Calculated properties

A neutral Pt interstitial in Ba2Pt6SnGe in C2/m (30-atom cell) was studied in DFT-PBEsol, where its mean density of states in a window of roughly ±0.4 eV centred on EF equals 0.391 states/eV per atom.
orthorhombic ReMo₂NbS₈ in Pmm2 was studied in DFT-r2SCAN, where its mean density of states in a window of roughly ±0.4 eV centred on EF equals 0.361 states/eV per atom.
rhombohedral Sn₂Ni₃Sc₂ in R3m was studied in DFT-HSE06, where its mean density of states in a window of roughly ±0.4 eV centred on EF equals 0.520 states/eV per atom.
Within DFT-PBEsol, Cr2Co3Ni3 in Fmmm (remark: doubtful) is found to have a mean density of states in a window of roughly ±0.4 eV centred on EF of 1.205 states/eV per atom, a near-EF spin polarization of 61.56 %, a Hill shear modulus of 138.9 GPa, a polycrystalline Young's modulus (Hill) of 347.0 GPa, a maximum spin magnetic moment on a single atom of 1.720 μB and an excess enthalpy over a mechanical mixture of Pm3̄m CrNi₃ and Pm3̄m CrCo₃ of 17.79 meV per atom.
Within WC, a neutral Ru monovacancy (V_Ru) in cubic RuCr₂ in Fd3̄m (24-atom supercell) is found to have a mean density of states in a window of roughly ±0.4 eV centred on EF of 0.906 states/eV per atom.
Within v2-sregTM, D019 InTi₃ in P6₃/mmc is found to have a mean density of states in a window of roughly ±0.4 eV centred on EF of 1.222 states/eV per atom.
monoclinic PdNiPt₁₀ in Cm was studied in DFT-HSE06 (remark: doubtful), where its mean density of states in a window of roughly ±0.4 eV centred on EF equals 0.700 states/eV per atom, its near-EF spin polarization equals -2.17 %, its maximum spin magnetic moment on a single atom equals 1.565 μB and its excess enthalpy over a mechanical mixture of Amm2 Pt₅Ni and Amm2 Pt₅Pd equals 3.171 meV per atom.
Within PBEsol+SOC, a Mn atom occupying a Cr lattice site (Mn_Cr) in rhombohedral TaCrC₂ in R3̄m (25% Mn-doped) is found to have a mean density of states in a window of roughly ±0.4 eV centred on EF of 0.514 states/eV per atom, a total spin magnetic moment of the cell of 6.578 μB, a maximum spin magnetic moment on a single atom of 2.001 μB and a max. abs. orbital moment on a single atom of 0.017 μB.
Within DFT-r2SCAN, a Bi atom occupying a Ge lattice site (Bi_Ge) in tetragonal GaMnGe in P4/nmm (on 1 of 8 sublattice sites) is found to have a mean density of states in a window of roughly ±0.4 eV centred on EF of 0.445 states/eV per atom, a near-EF spin polarization of -26.65 %, a total spin magnetic moment of the cell of 25.94 μB and a maximum spin magnetic moment on a single atom of 3.383 μB.
Within r²SCAN+SOC, a Pb atom occupying an Al lattice site (Pb_Al) (site 1 of 3) in tetragonal Al₃Ag₄ in I4mm (on 1 of 15 sublattice sites) is found to have a mean density of states in a window of roughly ±0.4 eV centred on EF of 0.324 states/eV per atom.
Sn substituting for Po in TiPo in P63/mmc (1 in 18) was studied in DFT-r2SCAN (remark: doubtful: the cells may differ in a second way, such as a distortion that only some of them made, so their differences needn't come from the stated change), where its mean density of states in a window of roughly ±0.4 eV centred on EF equals 1.026 states/eV per atom.
Within DFT (LDA), orthorhombic CoV₁₅ in Cmmm is found to have a mean density of states in a window of roughly ±0.4 eV centred on EF of 1.455 states/eV per atom.
Ir substituting for Co in LaCoAl in Pbcm (1 in 8) was studied in HISS (remark: doubtful: it relaxed to a cell whose proportions differ from the given one's by over 8%), where its mean density of states in a window of roughly ±0.4 eV centred on EF equals 0.315 states/eV per atom.
Within WC, a Hf atom occupying a Ca lattice site (Hf_Ca) (9-fold site) in monoclinic Ga₃Ni₂Ca₃ in P2₁/m (on 1 of 12 sublattice sites) is found to have a mean density of states in a window of roughly ±0.4 eV centred on EF of 0.658 states/eV per atom.
Within MS-PBEl, monoclinic Al₃InB₄As₈ in Cm is found to have a mean density of states in a window of roughly ±0.4 eV centred on EF of 0.079 states/eV per atom.
tetragonal Rh₂CoFeTi₈ in I4/mmm was studied in SOGGA11, where its mean density of states in a window of roughly ±0.4 eV centred on EF equals 1.022 states/eV per atom and its excess enthalpy over a mechanical mixture of P4/mmm Ti₄CoRh and P4/mmm Ti₄FeRh equals 0.215 meV per atom.